Relaxed structures from a DFT study of the reaction MoCl5 → MoCl4* + Cl* (dissociative adsorption) on bare Pt(111)

They can include metastable forms and reference structures, such as a clean host or a free molecule. Learned potentials proposed many of the starting structures, and made any amorphous part.

A slab (Cl5MoPt64, net moment 2.5 μB), relaxed in r2SCAN+rVV10 with the first 32 atoms held:
70
Lattice="11.1024 0 0 -5.5512 9.615 0 0 0 27.5" pbc="T T F"
Pt 0 1.603 6
Pt 2.776 1.603 6
Pt 5.551 1.603 6
Pt 8.327 1.603 6
Pt -1.388 4.006 6
Pt 1.388 4.006 6
Pt 4.163 4.006 6
Pt 6.939 4.006 6
Pt -2.776 6.41 6
Pt 0 6.41 6
Pt 2.776 6.41 6
Pt 5.551 6.41 6
Pt -4.163 8.814 6
Pt -1.388 8.814 6
Pt 1.388 8.814 6
Pt 4.163 8.814 6
Pt 1.388 0.801 8.266
Pt 4.163 0.801 8.266
Pt 6.939 0.801 8.266
Pt 9.715 0.801 8.266
Pt 0 3.205 8.266
Pt 2.776 3.205 8.266
Pt 5.551 3.205 8.266
Pt 8.327 3.205 8.266
Pt -1.388 5.609 8.266
Pt 1.388 5.609 8.266
Pt 4.163 5.609 8.266
Pt 6.939 5.609 8.266
Pt -2.776 8.012 8.266
Pt 0 8.012 8.266
Pt 2.776 8.012 8.266
Pt 5.551 8.012 8.266
Pt 5.547 0.008 10.507
Pt 1.38 2.41 10.49
Pt 4.169 2.394 10.506
Pt 9.7 2.387 10.517
Pt 0.012 4.813 10.474
Pt 2.805 4.796 10.543
Pt 8.305 4.803 10.517
Pt -1.386 7.201 10.49
Pt 1.392 7.241 10.543
Pt 4.153 7.205 10.492
Pt 6.927 7.203 10.496
Pt -2.785 9.609 10.487
Pt 5.539 9.606 10.495
Pt 8.302 0.012 10.568
Pt 6.964 2.418 10.589
Pt 5.549 4.78 10.568
Pt -1.346 4.029 12.744
Pt 0.027 1.583 12.767
Pt 2.727 1.56 12.763
Pt 5.491 1.567 12.779
Pt 1.349 3.999 12.792
Pt -2.776 6.441 12.768
Pt -0.024 6.376 12.792
Pt 2.76 6.4 12.802
Pt 5.523 6.435 12.777
Pt -4.185 8.8 12.791
Pt -1.448 8.79 12.763
Pt 4.171 8.774 12.777
Pt 8.365 1.589 12.916
Pt 4.079 3.978 12.884
Pt 6.95 4.044 12.915
Pt 1.321 8.752 12.884
Mo 6.539 2.173 14.997
Cl 4.249 3.284 15.151
Cl 0.81 9.246 15.152
Cl 8.875 1.627 15.257
Cl 7.238 4.467 15.256
Cl 6.211 1.985 17.272

A slab (Cl5MoPt64, net moment 3.1 μB), relaxed in r2SCAN+rVV10 with the first 32 atoms held:
70
Lattice="11.1024 0 0 -5.5512 9.615 0 0 0 27.5" pbc="T T F"
Pt 0 1.603 6
Pt 2.776 1.603 6
Pt 5.551 1.603 6
Pt 8.327 1.603 6
Pt -1.388 4.006 6
Pt 1.388 4.006 6
Pt 4.163 4.006 6
Pt 6.939 4.006 6
Pt -2.776 6.41 6
Pt 0 6.41 6
Pt 2.776 6.41 6
Pt 5.551 6.41 6
Pt -4.163 8.814 6
Pt -1.388 8.814 6
Pt 1.388 8.814 6
Pt 4.163 8.814 6
Pt 1.388 0.801 8.266
Pt 4.163 0.801 8.266
Pt 6.939 0.801 8.266
Pt 9.715 0.801 8.266
Pt 0 3.205 8.266
Pt 2.776 3.205 8.266
Pt 5.551 3.205 8.266
Pt 8.327 3.205 8.266
Pt -1.388 5.609 8.266
Pt 1.388 5.609 8.266
Pt 4.163 5.609 8.266
Pt 6.939 5.609 8.266
Pt -2.776 8.012 8.266
Pt 0 8.012 8.266
Pt 2.776 8.012 8.266
Pt 5.551 8.012 8.266
Pt 0.008 0.006 10.488
Pt 2.795 0.017 10.503
Pt 5.555 0.023 10.52
Pt -1.37 2.416 10.497
Pt 1.411 2.414 10.503
Pt 6.951 2.415 10.511
Pt -2.757 4.82 10.538
Pt 2.797 4.8 10.52
Pt 5.566 4.813 10.512
Pt -4.145 7.222 10.497
Pt 1.372 7.203 10.482
Pt 4.159 7.215 10.484
Pt 2.776 9.611 10.484
Pt 4.2 2.426 10.598
Pt -0.013 4.8 10.558
Pt -1.402 7.206 10.558
Pt 8.385 1.561 12.721
Pt 5.543 6.484 12.721
Pt 0.05 1.596 12.773
Pt 2.785 1.611 12.805
Pt 1.42 4.023 12.799
Pt 6.963 4.021 12.785
Pt 0.045 6.439 12.815
Pt 2.771 6.453 12.775
Pt -1.359 8.838 12.8
Pt 1.421 8.793 12.776
Pt 4.19 8.832 12.782
Pt -4.147 8.865 12.773
Pt 5.598 1.578 12.879
Pt -1.322 3.995 12.874
Pt 4.163 4.064 12.878
Pt -2.755 6.477 12.874
Cl 6.208 1.687 15.208
Cl -1.736 3.509 15.198
Cl 4.562 4.542 15.209
Cl -3.385 6.364 15.198
Mo 6.963 4.025 15.275
Cl 6.978 4.027 17.581

A slab (Cl5MoPt64, net moment 2 μB), relaxed in r2SCAN+rVV10 with the first 32 atoms held:
70
Lattice="11.1024 0 0 -5.5512 9.615 0 0 0 27.5" pbc="T T F"
Pt 0 1.602 6
Pt 2.776 1.602 6
Pt 5.551 1.602 6
Pt 8.327 1.602 6
Pt -1.388 4.006 6
Pt 1.388 4.006 6
Pt 4.163 4.006 6
Pt 6.939 4.006 6
Pt -2.776 6.41 6
Pt 0 6.41 6
Pt 2.776 6.41 6
Pt 5.551 6.41 6
Pt -4.163 8.814 6
Pt -1.388 8.814 6
Pt 1.388 8.814 6
Pt 4.163 8.814 6
Pt 1.388 0.801 8.266
Pt 4.163 0.801 8.266
Pt 6.939 0.801 8.266
Pt 9.715 0.801 8.266
Pt 0 3.205 8.266
Pt 2.776 3.205 8.266
Pt 5.551 3.205 8.266
Pt 8.327 3.205 8.266
Pt -1.388 5.609 8.266
Pt 1.388 5.609 8.266
Pt 4.163 5.609 8.266
Pt 6.939 5.609 8.266
Pt -2.776 8.012 8.266
Pt 0 8.012 8.266
Pt 2.776 8.012 8.266
Pt 5.551 8.012 8.266
Pt -0.004 0.011 10.486
Pt 2.778 0.012 10.487
Pt 5.554 0.003 10.48
Pt 8.323 0.003 10.48
Pt -1.393 2.427 10.509
Pt 1.387 2.417 10.502
Pt 4.167 2.426 10.509
Pt 6.938 2.443 10.498
Pt -2.771 4.849 10.547
Pt 5.545 4.849 10.547
Pt -1.408 7.213 10.528
Pt 1.387 7.202 10.479
Pt 4.183 7.212 10.528
Pt -0.025 4.798 10.565
Pt 2.8 4.798 10.566
Pt -4.164 7.212 10.558
Pt 0.006 1.614 12.779
Pt 2.767 1.615 12.779
Pt 5.565 1.579 12.75
Pt 8.31 1.579 12.75
Pt 1.386 4.024 12.81
Pt 6.938 3.975 12.775
Pt 0.042 6.454 12.786
Pt 2.731 6.454 12.786
Pt 1.387 8.826 12.789
Pt -4.165 8.9 12.755
Pt -1.368 8.874 12.768
Pt 4.142 8.874 12.767
Pt -1.355 3.99 12.886
Pt 4.127 3.991 12.886
Pt -2.732 6.462 12.911
Pt 5.505 6.461 12.911
Mo 6.937 5.198 14.995
Cl -2.061 3.745 15.139
Cl 4.833 3.744 15.138
Cl -2.521 6.935 15.254
Cl 5.292 6.934 15.255
Cl 6.938 4.806 17.271

A slab (Cl5MoPt64, net moment 0.6 μB), relaxed in r2SCAN+rVV10 with the first 32 atoms held:
70
Lattice="11.1024 0 0 -5.5512 9.615 0 0 0 27.5" pbc="T T F"
Pt 0 1.603 6
Pt 2.776 1.603 6
Pt 5.551 1.603 6
Pt 8.327 1.603 6
Pt -1.388 4.006 6
Pt 1.388 4.006 6
Pt 4.163 4.006 6
Pt 6.939 4.006 6
Pt -2.776 6.41 6
Pt 0 6.41 6
Pt 2.776 6.41 6
Pt 5.551 6.41 6
Pt -4.163 8.814 6
Pt -1.388 8.814 6
Pt 1.388 8.814 6
Pt 4.163 8.814 6
Pt 1.388 0.801 8.266
Pt 4.163 0.801 8.266
Pt 6.939 0.801 8.266
Pt 9.715 0.801 8.266
Pt 0 3.205 8.266
Pt 2.776 3.205 8.266
Pt 5.551 3.205 8.266
Pt 8.327 3.205 8.266
Pt -1.388 5.609 8.266
Pt 1.388 5.609 8.266
Pt 4.163 5.609 8.266
Pt 6.939 5.609 8.266
Pt -2.776 8.012 8.266
Pt 0 8.012 8.266
Pt 2.776 8.012 8.266
Pt 5.551 8.012 8.266
Pt 0.002 0.001 10.508
Pt 5.556 0.025 10.527
Pt 1.399 2.412 10.49
Pt 4.188 2.395 10.527
Pt 9.699 2.412 10.517
Pt -0.023 4.794 10.537
Pt 2.779 4.805 10.484
Pt 8.326 4.791 10.516
Pt -4.161 7.213 10.508
Pt -1.375 7.217 10.49
Pt 1.386 7.216 10.484
Pt 4.166 7.213 10.51
Pt -2.795 9.604 10.539
Pt 8.357 0.003 10.551
Pt 6.914 2.389 10.552
Pt 5.57 4.832 10.552
Pt 0.02 1.635 12.748
Pt -2.737 6.411 12.748
Pt 2.78 1.647 12.783
Pt 8.336 1.622 12.849
Pt 1.417 4.02 12.8
Pt 4.123 4.007 12.788
Pt 5.562 6.304 12.795
Pt 0.026 6.428 12.801
Pt 2.756 6.399 12.766
Pt -1.347 8.795 12.784
Pt 1.367 8.779 12.788
Pt -4.056 8.875 12.795
Pt 4.076 8.876 12.795
Pt -1.32 4.044 12.868
Pt 6.962 4.004 12.85
Pt 5.552 1.603 12.977
Cl 5.562 8.018 14.566
Mo 7.249 2.597 14.999
Cl -1.689 3.844 15.206
Cl 5.19 1.403 15.358
Cl 8.322 0.932 16.146
Cl 6.349 4.344 16.169

A slab (Cl5MoPt64, net moment 2.5 μB), relaxed in r2SCAN+rVV10 with the first 32 atoms held:
70
Lattice="11.1024 0 0 -5.5512 9.615 0 0 0 27.5" pbc="T T F"
Pt 0 1.603 6
Pt 2.776 1.603 6
Pt 5.551 1.603 6
Pt 8.327 1.603 6
Pt -1.388 4.006 6
Pt 1.388 4.006 6
Pt 4.163 4.006 6
Pt 6.939 4.006 6
Pt -2.776 6.41 6
Pt 0 6.41 6
Pt 2.776 6.41 6
Pt 5.551 6.41 6
Pt -4.163 8.814 6
Pt -1.388 8.814 6
Pt 1.388 8.814 6
Pt 4.163 8.814 6
Pt 1.388 0.801 8.266
Pt 4.163 0.801 8.266
Pt 6.939 0.801 8.266
Pt 9.715 0.801 8.266
Pt 0 3.205 8.266
Pt 2.776 3.205 8.266
Pt 5.551 3.205 8.266
Pt 8.327 3.205 8.266
Pt -1.388 5.609 8.266
Pt 1.388 5.609 8.266
Pt 4.163 5.609 8.266
Pt 6.939 5.609 8.266
Pt -2.776 8.012 8.266
Pt 0 8.012 8.266
Pt 2.776 8.012 8.266
Pt 5.551 8.012 8.266
Pt 8.332 0.03 10.543
Pt 1.375 2.396 10.496
Pt 4.153 2.398 10.487
Pt 6.935 2.412 10.507
Pt -0.013 4.792 10.516
Pt 2.769 4.814 10.49
Pt 5.557 4.8 10.507
Pt -1.408 7.207 10.516
Pt 1.399 7.218 10.475
Pt 4.192 7.2 10.543
Pt -2.789 9.608 10.495
Pt 0.002 9.606 10.49
Pt 5.54 9.609 10.493
Pt 9.69 2.416 10.568
Pt -2.749 4.822 10.589
Pt 6.937 7.184 10.568
Pt 0.042 6.434 12.745
Pt 0.007 1.564 12.777
Pt 2.755 1.59 12.791
Pt 5.493 1.582 12.763
Pt 1.416 3.989 12.766
Pt 4.116 3.966 12.763
Pt 6.882 3.973 12.779
Pt 2.737 6.405 12.792
Pt -4.193 8.839 12.777
Pt -1.389 8.847 12.766
Pt 1.364 8.783 12.792
Pt 4.148 8.805 12.804
Pt 8.262 1.543 12.886
Pt -1.348 3.997 12.916
Pt 5.467 6.383 12.885
Pt -2.764 6.45 12.916
Mo 7.928 4.578 14.999
Cl 7.743 2.039 15.153
Cl 5.637 5.688 15.153
Cl -0.839 4.032 15.258
Cl -2.478 6.873 15.258
Cl 7.607 4.393 17.276

A slab (Cl5MoPt64, net moment 2.5 μB), relaxed in r2SCAN+rVV10 with the first 32 atoms held:
70
Lattice="11.1024 0 0 -5.5512 9.615 0 0 0 27.5" pbc="T T F"
Pt 0 1.603 6
Pt 2.776 1.603 6
Pt 5.551 1.603 6
Pt 8.327 1.603 6
Pt -1.388 4.006 6
Pt 1.388 4.006 6
Pt 4.163 4.006 6
Pt 6.939 4.006 6
Pt -2.776 6.41 6
Pt 0 6.41 6
Pt 2.776 6.41 6
Pt 5.551 6.41 6
Pt -4.163 8.814 6
Pt -1.388 8.814 6
Pt 1.388 8.814 6
Pt 4.163 8.814 6
Pt 1.388 0.801 8.266
Pt 4.163 0.801 8.266
Pt 6.939 0.801 8.266
Pt 9.715 0.801 8.266
Pt 0 3.205 8.266
Pt 2.776 3.205 8.266
Pt 5.551 3.205 8.266
Pt 8.327 3.205 8.266
Pt -1.388 5.609 8.266
Pt 1.388 5.609 8.266
Pt 4.163 5.609 8.266
Pt 6.939 5.609 8.266
Pt -2.776 8.012 8.266
Pt 0 8.012 8.266
Pt 2.776 8.012 8.266
Pt 5.551 8.012 8.266
Pt 0 0.016 10.493
Pt 2.788 0.012 10.497
Pt 8.332 0.024 10.515
Pt 1.394 2.413 10.501
Pt 4.17 2.43 10.52
Pt 6.951 2.413 10.508
Pt 0.003 4.791 10.535
Pt 5.57 4.817 10.499
Pt -4.144 7.22 10.497
Pt 1.395 7.198 10.482
Pt 4.162 7.227 10.485
Pt 0.006 9.607 10.48
Pt 9.703 2.42 10.585
Pt -2.739 4.819 10.553
Pt 2.818 4.802 10.561
Pt -1.394 7.199 10.553
Pt 5.537 1.563 12.733
Pt 5.538 6.483 12.729
Pt 0.061 1.609 12.789
Pt 2.795 1.617 12.792
Pt 1.45 4.02 12.791
Pt 6.941 4.015 12.751
Pt 0.067 6.443 12.79
Pt 2.793 6.442 12.802
Pt 1.397 8.79 12.77
Pt 4.191 8.824 12.789
Pt -4.156 8.872 12.77
Pt -1.36 8.852 12.793
Pt 8.34 1.552 12.86
Pt -1.329 4.036 12.943
Pt 4.233 4.038 12.921
Pt -2.749 6.513 12.865
Mo 7.682 4.027 15.14
Cl 7.826 1.592 15.187
Cl 5.065 4.016 15.169
Cl -3.302 6.462 15.182
Cl -1.039 4.045 15.33
Cl 7.311 4.023 17.415

A slab (Cl5MoPt64, net moment 3.1 μB), relaxed in r2SCAN+rVV10 with the first 32 atoms held:
70
Lattice="11.1024 0 0 -5.5512 9.615 0 0 0 27.5" pbc="T T F"
Pt 0 1.603 6
Pt 2.776 1.603 6
Pt 5.551 1.603 6
Pt 8.327 1.603 6
Pt -1.388 4.006 6
Pt 1.388 4.006 6
Pt 4.163 4.006 6
Pt 6.939 4.006 6
Pt -2.776 6.41 6
Pt 0 6.41 6
Pt 2.776 6.41 6
Pt 5.551 6.41 6
Pt -4.163 8.814 6
Pt -1.388 8.814 6
Pt 1.388 8.814 6
Pt 4.163 8.814 6
Pt 1.388 0.801 8.266
Pt 4.163 0.801 8.266
Pt 6.939 0.801 8.266
Pt 9.715 0.801 8.266
Pt 0 3.205 8.266
Pt 2.776 3.205 8.266
Pt 5.551 3.205 8.266
Pt 8.327 3.205 8.266
Pt -1.388 5.609 8.266
Pt 1.388 5.609 8.266
Pt 4.163 5.609 8.266
Pt 6.939 5.609 8.266
Pt -2.776 8.012 8.266
Pt 0 8.012 8.266
Pt 2.776 8.012 8.266
Pt 5.551 8.012 8.266
Pt 0.008 0.005 10.488
Pt 2.795 0.016 10.503
Pt 5.555 0.022 10.52
Pt -1.371 2.416 10.497
Pt 1.411 2.413 10.503
Pt 6.951 2.414 10.511
Pt -2.757 4.819 10.539
Pt 2.796 4.799 10.519
Pt 5.566 4.812 10.512
Pt -4.145 7.221 10.497
Pt 1.372 7.202 10.482
Pt 4.159 7.214 10.483
Pt 2.776 9.61 10.483
Pt 4.2 2.425 10.598
Pt -0.013 4.799 10.558
Pt -1.402 7.206 10.559
Pt 8.384 1.559 12.722
Pt 5.543 6.483 12.721
Pt 0.05 1.594 12.773
Pt 2.785 1.609 12.805
Pt 1.42 4.021 12.799
Pt 6.962 4.019 12.785
Pt 0.045 6.437 12.815
Pt 2.772 6.451 12.775
Pt -1.359 8.837 12.8
Pt 1.421 8.791 12.776
Pt 4.19 8.83 12.782
Pt -4.147 8.863 12.773
Pt 5.598 1.575 12.879
Pt -1.322 3.993 12.875
Pt 4.163 4.061 12.878
Pt -2.754 6.476 12.874
Cl 6.208 1.686 15.209
Cl -1.734 3.508 15.197
Cl 4.562 4.54 15.208
Cl -3.383 6.362 15.197
Mo 6.964 4.023 15.273
Cl 6.979 4.025 17.579

A slab (Cl5MoPt64, net moment 2.1 μB), relaxed in r2SCAN+rVV10 with the first 32 atoms held:
70
Lattice="11.1024 0 0 -5.5512 9.615 0 0 0 27.5" pbc="T T F"
Pt 0 1.602 6
Pt 2.776 1.602 6
Pt 5.551 1.602 6
Pt 8.327 1.602 6
Pt -1.388 4.006 6
Pt 1.388 4.006 6
Pt 4.163 4.006 6
Pt 6.939 4.006 6
Pt -2.776 6.41 6
Pt 0 6.41 6
Pt 2.776 6.41 6
Pt 5.551 6.41 6
Pt -4.163 8.814 6
Pt -1.388 8.814 6
Pt 1.388 8.814 6
Pt 4.163 8.814 6
Pt 1.388 0.801 8.266
Pt 4.163 0.801 8.266
Pt 6.939 0.801 8.266
Pt 9.715 0.801 8.266
Pt 0 3.205 8.266
Pt 2.776 3.205 8.266
Pt 5.551 3.205 8.266
Pt 8.327 3.205 8.266
Pt -1.388 5.609 8.266
Pt 1.388 5.609 8.266
Pt 4.163 5.609 8.266
Pt 6.939 5.609 8.266
Pt -2.776 8.012 8.266
Pt 0 8.012 8.266
Pt 2.776 8.012 8.266
Pt 5.551 8.012 8.266
Pt 0.004 0.012 10.487
Pt 2.779 0.004 10.48
Pt 5.547 0.004 10.48
Pt 8.323 0.013 10.487
Pt -1.388 2.419 10.502
Pt 1.392 2.427 10.508
Pt 4.164 2.444 10.498
Pt 6.935 2.427 10.508
Pt 2.77 4.85 10.547
Pt 5.556 4.85 10.547
Pt -1.388 7.203 10.479
Pt 1.408 7.214 10.529
Pt 6.919 7.213 10.529
Pt 0.025 4.799 10.565
Pt 8.301 4.799 10.565
Pt 4.163 7.212 10.558
Pt -0.007 1.617 12.779
Pt 2.791 1.582 12.751
Pt 5.536 1.582 12.751
Pt 8.334 1.617 12.779
Pt -1.388 4.027 12.81
Pt 4.163 3.978 12.774
Pt -2.733 6.457 12.787
Pt -0.043 6.457 12.787
Pt -1.388 8.829 12.789
Pt -4.143 8.877 12.769
Pt 1.367 8.877 12.768
Pt 4.163 8.903 12.756
Pt 1.353 3.993 12.886
Pt 6.973 3.994 12.886
Pt 2.73 6.465 12.912
Pt 5.596 6.465 12.911
Mo 4.162 5.201 14.996
Cl 2.059 3.747 15.139
Cl 6.265 3.747 15.138
Cl 2.518 6.937 15.256
Cl 5.808 6.936 15.256
Cl 4.162 4.809 17.271

A slab (Cl5MoPt64, net moment 0.7 μB), relaxed in r2SCAN+rVV10 with the first 32 atoms held:
70
Lattice="11.1024 0 0 -5.5512 9.615 0 0 0 27.5" pbc="T T F"
Pt 0 1.603 6
Pt 2.776 1.603 6
Pt 5.551 1.603 6
Pt 8.327 1.603 6
Pt -1.388 4.006 6
Pt 1.388 4.006 6
Pt 4.163 4.006 6
Pt 6.939 4.006 6
Pt -2.776 6.41 6
Pt 0 6.41 6
Pt 2.776 6.41 6
Pt 5.551 6.41 6
Pt -4.163 8.814 6
Pt -1.388 8.814 6
Pt 1.388 8.814 6
Pt 4.163 8.814 6
Pt 1.388 0.801 8.266
Pt 4.163 0.801 8.266
Pt 6.939 0.801 8.266
Pt 9.715 0.801 8.266
Pt 0 3.205 8.266
Pt 2.776 3.205 8.266
Pt 5.551 3.205 8.266
Pt 8.327 3.205 8.266
Pt -1.388 5.609 8.266
Pt 1.388 5.609 8.266
Pt 4.163 5.609 8.266
Pt 6.939 5.609 8.266
Pt -2.776 8.012 8.266
Pt 0 8.012 8.266
Pt 2.776 8.012 8.266
Pt 5.551 8.012 8.266
Pt 0.003 0.002 10.507
Pt 5.556 0.024 10.526
Pt 1.398 2.412 10.49
Pt 4.187 2.396 10.528
Pt 9.699 2.412 10.518
Pt -0.023 4.794 10.537
Pt 2.778 4.804 10.484
Pt 5.568 4.833 10.55
Pt 8.327 4.79 10.516
Pt -4.161 7.213 10.506
Pt -1.375 7.217 10.49
Pt 1.387 7.215 10.484
Pt 4.166 7.214 10.51
Pt -2.794 9.605 10.539
Pt 8.357 0.003 10.552
Pt 6.913 2.389 10.551
Pt 0.018 1.635 12.747
Pt -2.739 6.41 12.747
Pt 2.78 1.647 12.784
Pt 1.416 4.02 12.801
Pt 4.123 4.006 12.789
Pt 6.961 4.003 12.844
Pt 5.561 6.305 12.793
Pt 0.026 6.428 12.8
Pt 2.756 6.399 12.766
Pt -1.348 8.795 12.782
Pt 1.365 8.779 12.788
Pt -4.057 8.876 12.792
Pt 4.076 8.876 12.796
Pt 8.333 1.622 12.851
Pt -1.321 4.046 12.87
Pt 5.549 1.604 12.978
Cl 5.56 8.02 14.566
Mo 7.277 2.567 15
Cl -1.678 3.835 15.21
Cl 5.221 1.362 15.357
Cl 6.333 4.334 16.11
Cl 8.344 0.941 16.202

A slab (Cl5MoPt64), relaxed in r2SCAN+rVV10 with the first 32 atoms held:
70
Lattice="11.1024 0 0 -5.5512 9.615 0 0 0 27.5" pbc="T T F"
Pt 0 1.603 6
Pt 2.776 1.603 6
Pt 5.551 1.603 6
Pt 8.327 1.603 6
Pt -1.388 4.006 6
Pt 1.388 4.006 6
Pt 4.163 4.006 6
Pt 6.939 4.006 6
Pt -2.776 6.41 6
Pt 0 6.41 6
Pt 2.776 6.41 6
Pt 5.551 6.41 6
Pt -4.163 8.814 6
Pt -1.388 8.814 6
Pt 1.388 8.814 6
Pt 4.163 8.814 6
Pt 1.388 0.801 8.266
Pt 4.163 0.801 8.266
Pt 6.939 0.801 8.266
Pt 9.715 0.801 8.266
Pt 0 3.205 8.266
Pt 2.776 3.205 8.266
Pt 5.551 3.205 8.266
Pt 8.327 3.205 8.266
Pt -1.388 5.609 8.266
Pt 1.388 5.609 8.266
Pt 4.163 5.609 8.266
Pt 6.939 5.609 8.266
Pt -2.776 8.012 8.266
Pt 0 8.012 8.266
Pt 2.776 8.012 8.266
Pt 5.551 8.012 8.266
Pt 5.548 0.02 10.53
Pt 1.395 2.404 10.494
Pt 4.179 2.391 10.529
Pt 6.929 2.398 10.513
Pt 9.706 2.406 10.521
Pt -0.036 4.786 10.539
Pt 2.767 4.797 10.487
Pt 8.324 4.799 10.521
Pt -1.384 7.217 10.495
Pt 1.374 7.21 10.487
Pt 4.156 7.207 10.507
Pt 6.934 7.212 10.51
Pt -2.8 9.601 10.549
Pt 5.549 9.61 10.51
Pt 8.348 0.006 10.559
Pt 5.567 4.823 10.558
Pt 0.017 1.618 12.764
Pt 2.768 1.643 12.803
Pt 1.365 4.006 12.801
Pt 4.108 3.991 12.788
Pt 6.942 3.977 12.849
Pt 5.543 6.293 12.786
Pt -2.753 6.416 12.764
Pt -0.011 6.39 12.801
Pt 2.727 6.382 12.762
Pt -1.356 8.786 12.804
Pt 1.346 8.773 12.791
Pt -4.068 8.868 12.797
Pt 4.056 8.866 12.787
Pt 5.522 1.585 12.879
Pt 8.303 1.62 12.851
Pt -1.395 4.002 12.908
Cl 5.545 8.01 14.56
Mo 8.318 3.199 14.967
Cl 5.994 1.866 15.155
Cl -0.918 4.271 15.791
Cl 8.987 1.303 16.025
Cl 7.017 4.737 16.02

A slab (Cl5MoPt64, net moment 0.2 μB), relaxed in r2SCAN+rVV10 with the first 32 atoms held:
70
Lattice="11.1024 0 0 -5.5512 9.615 0 0 0 27.5" pbc="T T F"
Pt 0 1.602 6
Pt 2.776 1.602 6
Pt 5.551 1.602 6
Pt 8.327 1.602 6
Pt -1.388 4.006 6
Pt 1.388 4.006 6
Pt 4.163 4.006 6
Pt 6.939 4.006 6
Pt -2.776 6.41 6
Pt 0 6.41 6
Pt 2.776 6.41 6
Pt 5.551 6.41 6
Pt -4.163 8.814 6
Pt -1.388 8.814 6
Pt 1.388 8.814 6
Pt 4.163 8.814 6
Pt 1.388 0.801 8.266
Pt 4.163 0.801 8.266
Pt 6.939 0.801 8.266
Pt 9.715 0.801 8.266
Pt 0 3.205 8.266
Pt 2.776 3.205 8.266
Pt 5.551 3.205 8.266
Pt 8.327 3.205 8.266
Pt -1.388 5.609 8.266
Pt 1.388 5.609 8.266
Pt 4.163 5.609 8.266
Pt 6.939 5.609 8.266
Pt -2.776 8.012 8.266
Pt 0 8.012 8.266
Pt 2.776 8.012 8.266
Pt 5.551 8.012 8.266
Pt 1.39 2.39 10.483
Pt 4.189 2.385 10.525
Pt 6.937 2.38 10.532
Pt -2.772 4.804 10.497
Pt 0.008 4.802 10.484
Pt 2.784 4.799 10.49
Pt 5.543 4.807 10.49
Pt -4.143 7.191 10.54
Pt -1.384 7.226 10.537
Pt 1.375 7.21 10.545
Pt 4.163 7.217 10.49
Pt -2.768 9.608 10.509
Pt 5.544 9.611 10.487
Pt 8.32 0.005 10.566
Pt 9.7 2.413 10.55
Pt 0.016 9.601 10.579
Pt 6.902 4.024 12.737
Pt 0.045 1.559 12.798
Pt 2.745 1.631 12.782
Pt -1.36 3.906 12.753
Pt 1.426 3.979 12.766
Pt 4.149 4.005 12.812
Pt -2.895 6.44 12.795
Pt 0.099 6.408 12.76
Pt 2.833 6.367 12.782
Pt 5.504 6.394 12.808
Pt -4.209 8.833 12.787
Pt -1.451 8.814 12.842
Pt 4.21 8.772 12.8
Pt 8.369 1.571 12.883
Pt 5.503 1.664 12.879
Pt 1.438 8.782 12.912
Cl -1.407 5.56 14.567
Mo 6.011 0.818 15.082
Cl 8.177 1.922 15.247
Cl -1.572 9.1 15.228
Cl 1.636 8.406 15.358
Cl 5.209 2.181 16.701
